Simulation summary

* Na3Np2VN6 in C2/m: r²SCAN shifted to the HSE06 gap refractive index n_a at 589 nm 1.37, refractive index along the b axis at 589 nm 1.37, refractive index n for 589 nm light polarised normal to (001) 2.36